First-principles data

When Nb21S8 in I4/m is calculated with r2SCAN, the volume per atom is 16.5 Å3/atom.
When Ga2AuRh4Mn in #123 is calculated with r2SCAN, the Mn 3d orbital occupancy per atom is 5.5, the normalized first moment of the occupied Mn 3d projected density of states about EF is -2.64 eV, the Rh 4d orbital occupancy per atom is 8.4, the normalized first moment of the occupied Rh 4d projected density of states about EF is -2.37 eV, the Au 5d orbital occupancy per atom is 9.6 and the normalized first moment of the occupied Au 5d projected density of states about EF is -4.74 eV.